First-principles data

G0W0@r2SCAN (with r2SCAN's spin-orbit coupling added) gives bismutocolumbite (NbBiO4) a calculated least direct gap by G0W0 with spin-orbit coupling of 4.38 eV and a calculated excess of the least direct gap over the band gap by G0W0 with spin-orbit coupling of 0.06 eV.
r2SCAN+U predicts that a neutral oxygen monovacancy in TiCaLi2O4 (I-42m, #121) (at the O-rich extreme) has a defect formation energy of 6.73 eV.
r²SCAN gives the (110) Bi6Rh2Ni surface (Pnnm, #58) (NSP calculation) a work function of 4.10 eV.
r²SCAN predicts that IrRaO3 (Pnma, #62) has a calculated band gap of 0.00 eV.
r²SCAN gives the (103) Sn4Rh surface (I41/acd, #142) a work function of 4.34 eV.
r2SCAN+rVV10 predicts that Sn7CsSe8S6 (P-3, #147) has an energy of formation of -0.53 eV/atom.
HSE gives AlZnMgNaTe4 (I-4, #82) a calculated band gap of 2.56 eV.
HSE gives alpha-ScO(OH) (Pnma) a calculated least direct gap of 6.62 eV.
vdW-DF-cx predicts that MoWTe4 (Pmc21, #26) has an energy of formation of -0.16 eV/atom.
HSE06, as a correction to r2SCAN+rVV10 gives the (100) LiI surface (Fm-3m, #225) (against: Si) an ionisation energy by HSE06 of 6.48 eV and an electron affinity by HSE06 of 1.17 eV. As measured, LiI (Fm-3m) has an ionisation energy of 7.3 eV (photoemission threshold) and an electron affinity of 1.4 eV.
r²SCAN gives ThIr2 (Fd-3m) a density of 18.11 g/cm³, an energy above competing phases of 7 meV/atom, a cohesive energy of 7.59 eV/atom and a states at Fermi level of 1.04 per eV per atom.
r²SCAN gives BaMg16Zn15Te32 (I-42m) a net moment of 0.00 μB/atom.